Formula & Space group & Theory & Remark & net magnetization [μB per atom] \\
\hline
tetragonal Ge1 Mn1 Zn1 & P4/nmm, no. 129 & HISS & not the ground state & 1.32 \\